DFT results

Task: estimate the ωB97M-V/SMD//B3LYP-D4 with no outer waters result for the aqueous conversion of [Mn(HO2)2(H2O)4]⁺ (octahedral, quintet, ligand bound by 2 O, protonated at O ×2) to [Mn(HO2)2(H2O)3]⁺ (square pyramidal, quintet, ligand bound by 2 O, protonated at O ×2) (balanced by liquid water; ligand, in any protonation state: peroxide) (remark: not checked against measurements).
Answer: ΔG° at 25 °C 15.8 kJ/mol

Task: estimate the ωB97M-V/SMD//B3LYP-D4 with no outer waters result for the aqueous conversion of [VO2Cl2]⁻ (tetrahedral, singlet) to [VO2Cl2(H2O)]⁻ (trigonal bipyramidal, singlet) (balanced by liquid water) (remark: not checked against measurements).
Answer: ΔG° at 25 °C 24.5 kJ/mol

Task: estimate the PBE0-D3(BJ)/SMD//B3LYP-D4 with no outer waters result for the aqueous conversion of [Fe(C5H9NO2)(OH)(H2O)4]²⁺ (octahedral, sextet, ligand bound by 1 carboxyl O, protonated at amine N) to [Fe(C5H9NO2)(OH)(H2O)3]²⁺ (octahedral, sextet, ligand bound by 2 carboxyl O, protonated at amine N) (balanced by liquid water; ligand, in any protonation state: L-prolinate) (remark: not checked against measurements).
Answer: ΔG° at 25 °C 15.5 kJ/mol

Task: estimate the ωB97M-V/SMD//B3LYP-D4 with no outer waters result for the aqueous conversion of [Ti(C2O4)(OH)2(H2O)2] (distorted octahedral, singlet, ligand bound by 2 carboxyl O) to [Ti(C2O4)(OH)2(H2O)] (trigonal bipyramidal, singlet, ligand bound by 2 carboxyl O) (balanced by liquid water; ligand, in any protonation state: oxalate) (remark: not checked against measurements).
Answer: ΔG° at 25 °C 17.0 kJ/mol

Task: estimate the PBE0-D3(BJ)/SMD//B3LYP-D4 with no outer waters result for the aqueous conversion of [NbO(OH)(H2O)4]²⁺ (distorted octahedral, singlet) to [NbO(OH)(H2O)5]²⁺ (pentagonal bipyramidal, singlet) (equation balanced using liquid H2O) (remark: not checked against measurements).
Answer: ΔG° at 25 °C 17.3 kJ/mol

Task: estimate the r2SCAN-D4/SMD//B3LYP-D4 with no outer waters result for the aqueous conversion of [Sn(NH3)3(H2O)2]²⁺ (roughly square pyramidal, singlet) to [Sn(NH3)3(H2O)]²⁺ (seesaw, singlet) (equation balanced using liquid H2O) (remark: not checked against measurements).
Answer: ΔG° at 25 °C -4.7 kJ/mol

Task: estimate the LC-ωPBE-D3(BJ)/SMD//B3LYP-D4 with no outer waters result for the aqueous conversion of [Zr(C2H3O2)(OH)3(H2O)2] (distorted octahedral, singlet, ligand bound by 1 carboxyl O) to [Zr(C2H3O2)(OH)3(H2O)2] (pentagonal bipyramidal, singlet, ligand bound by 2 carboxyl O) (ligand, in any protonation state: acetate) (remark: not checked against measurements).
Answer: ΔG° at 25 °C 10.8 kJ/mol

Task: estimate the LC-ωPBE-D3(BJ)/SMD//B3LYP-D4 with no outer waters result for the aqueous conversion of [CrO2(O2)(H2O)] (roughly trigonal bipyramidal, singlet, ligand bound by 2 O) to [CrO2(O2)(H2O)2] (trigonal prismatic, singlet, ligand bound by 2 O) (balanced by liquid water; ligand, in any protonation state: peroxide) (remark: not checked against measurements).
Answer: ΔG° at 25 °C 42.4 kJ/mol

Q: What does PBE0-D3(BJ)/SMD//B3LYP-D4 with no outer waters give for the aqueous conversion of [BiCl5(H2O)]²⁻ (octahedral, singlet) to [BiCl5]²⁻ (square pyramidal, singlet) (equation balanced using liquid H2O) (remark: not checked against measurements)?
A: The ΔG° at 25 °C is -5.6 kJ/mol.

Task: estimate the r2SCAN-D4/SMD//B3LYP-D4 with no outer waters result for the aqueous conversion of [Al(C7H4O3)(H2O)4]⁺ (octahedral, singlet, ligand bound by 1 carboxyl O and 1 phenolic O) to [Al(C7H5O3)(OH)(H2O)3]⁺ (octahedral, singlet, ligand bound by 1 carboxyl O and 1 phenolic O, protonated at carboxyl O) (balanced by liquid water; ligand, in any protonation state: salicylate) (remark: not checked against measurements).
Answer: ΔG° at 25 °C 15.5 kJ/mol

Q: What does ωB97M-V/SMD//B3LYP-D4 with no outer waters give for the aqueous conversion of [Sr(OH)(H2O)7]⁺ (distorted square antiprismatic, singlet) to [Sr(OH)(H2O)6]⁺ (pentagonal bipyramidal, singlet) (equation balanced using liquid H2O) (remark: not checked against measurements)?
A: The ΔG° at 25 °C is 3.5 kJ/mol.

Q: What does PBE0-D3(BJ)/SMD//B3LYP-D4 with no outer waters give for the aqueous conversion of [Bi(H2O)8]³⁺ (square antiprismatic, singlet) to [Bi(H2O)7]³⁺ (capped trigonal prismatic, singlet) (equation balanced using liquid H2O) (remark: not checked against measurements)?
A: The ΔG° at 25 °C is 12.4 kJ/mol.

Q: What does LC-ωPBE-D3(BJ)/SMD//B3LYP-D4 with no outer waters give for the aqueous conversion of [Zr(NO2)(OH)3(H2O)2] (distorted octahedral, singlet, ligand bound by 1 O) to [Zr(NO2)(OH)3(H2O)3] (capped octahedral, singlet, ligand bound by 1 O) (balanced by liquid water; ligand, in any protonation state: nitrite) (remark: not checked against measurements)?
A: The ΔG° at 25 °C is 32.5 kJ/mol.

Q: What does ωB97M-V/SMD//B3LYP-D4 with 12 explicit outer waters and a learned potential's vibrations give for the aqueous conversion of [Cd(HO2)(H2O)5]⁺ (octahedral, singlet, ligand bound by 1 O, protonated at O) to [Cd(H2O2)(OH)(H2O)4]⁺ (octahedral, singlet, ligand bound by 1 OH, protonated at O and coordinated O) (balanced by liquid water; ligand, in any protonation state: peroxide) (remark: not checked against measurements; unsure by about 10 kJ/mol)?
A: The ΔG° at 25 °C is 14.0 kJ/mol.

Task: estimate the ωB97M-V/SMD//B3LYP-D4 with 12 explicit outer waters and a learned potential's vibrations result for the aqueous conversion of [Ce(C3H2O4)(H2O)8]⁺ (capped square antiprismatic, doublet, ligand bound by 1 carboxyl O) to [Ce(C3H2O4)(H2O)5]⁺ (capped trigonal prismatic, doublet, ligand bound by 2 carboxyl O) (balanced by liquid water; ligand, in any protonation state: malonate) (remark: not checked against measurements; unsure by about 10 kJ/mol).
Answer: ΔG° at 25 °C 7.0 kJ/mol

Q: What does LC-ωPBE-D3(BJ)/SMD//B3LYP-D4 with no outer waters give for the aqueous conversion of [Cu(C7H3NO4)(H2O)2] (square pyramidal, doublet, ligand bound by 2 carboxyl O and 1 ring N) to [Cu(C7H3NO4)(H2O)3] (octahedral, doublet, ligand bound by 2 carboxyl O and 1 ring N) (balanced by liquid water; ligand, in any protonation state: dipicolinate) (remark: not checked against measurements)?
A: The ΔG° at 25 °C is 10.7 kJ/mol.

Task: estimate the PBE0-D3(BJ)/SMD//B3LYP-D4 with no outer waters result for the aqueous conversion of [Bi(C6H5N3)(H2O)8]³⁺ (tricapped trigonal prismatic, singlet, ligand bound by 1 ring N, protonated at ring N) to [Bi(C6H5N3)(H2O)6]³⁺ (capped trigonal prismatic, singlet, ligand bound by 1 ring N, protonated at ring N) (balanced by liquid water; ligand, in any protonation state: benzotriazole) (remark: not checked against measurements).
Answer: ΔG° at 25 °C -2.7 kJ/mol

Q: What does ωB97M-V/SMD//B3LYP-D4 with no outer waters give for the aqueous conversion of [VCl(OH)(H2O)4]⁺ (octahedral, triplet) to [VCl(OH)(H2O)3]⁺ (trigonal bipyramidal, triplet) (equation balanced using liquid H2O) (remark: not checked against measurements)?
A: The ΔG° at 25 °C is 23.4 kJ/mol.

Task: estimate the LC-ωPBE-D3(BJ)/SMD//B3LYP-D4 with no outer waters result for the aqueous conversion of [RuO2F(OH)(H2O)] (trigonal bipyramidal, triplet) to [RuOF(OH)3] (trigonal bipyramidal, singlet) (equation balanced using liquid H2O) (remark: not checked against measurements).
Answer: ΔG° at 25 °C 3.6 kJ/mol

Task: estimate the PBE0-D3(BJ)/SMD//B3LYP-D4 with no outer waters result for the aqueous conversion of [Mn(C2O4)(H2O)4] (octahedral, sextet, ligand bound by 2 carboxyl O) to [Mn(C2O4)(H2O)5] (pentagonal bipyramidal, sextet, ligand bound by 2 carboxyl O) (balanced by liquid water; ligand, in any protonation state: oxalate) (remark: not checked against measurements).
Answer: ΔG° at 25 °C 23.5 kJ/mol

Q: What does PBE0-D3(BJ)/SMD//B3LYP-D4 with no outer waters give for the aqueous conversion of [RuO2F(OH)2]⁻ (trigonal bipyramidal, singlet) to [RuO2F(OH)2]⁻ (trigonal bipyramidal, triplet) (remark: not checked against measurements; a closed shell was kept, though an open one is lower)?
A: The ΔG° at 25 °C is -8.7 kJ/mol.

Task: estimate the r2SCAN-D4/SMD//B3LYP-D4 with no outer waters result for the aqueous conversion of [Ga(OH)2(H2O)4]⁺ (octahedral, singlet) to [Ga(OH)2(H2O)2]⁺ (tetrahedral, singlet) (balanced by liquid water) (remark: not checked against measurements).
Answer: ΔG° at 25 °C 20.5 kJ/mol

Q: What does LC-ωPBE-D3(BJ)/SMD//B3LYP-D4 with no outer waters give for the aqueous conversion of [Ca(C4H4O6)(H2O)5] (dodecahedral, singlet, ligand bound by 2 alcohol OH and 1 carboxyl O, protonated at coordinated alcohol O ×2) to [Ca(C4H4O6)(H2O)5] (capped trigonal prismatic, singlet, ligand bound by 2 carboxyl O, protonated at alcohol O ×2) (ligand, in any protonation state: L-tartrate) (remark: not checked against measurements)?
A: The ΔG° at 25 °C is 1.2 kJ/mol.

Task: estimate the r2SCAN-D4/SMD//B3LYP-D4 with no outer waters result for the aqueous conversion of [GeCl(OH)3] (tetrahedral, singlet) to [GeCl(OH)3(H2O)] (trigonal bipyramidal, singlet) (equation balanced using liquid H2O) (remark: not checked against measurements).
Answer: ΔG° at 25 °C 10.5 kJ/mol